At the DFT-PBEsol level, RbAu3Si (R3m) (+1.5% biaxial strain in the (11-20) plane) shows a volume of 23.0 A^3/atom. At the DFT-PBEsol level, tetragonal Sc4IrPd3 (P4/mmm, #123) shows a bulk resistivity at room temperature of 13.8 uOhm cm.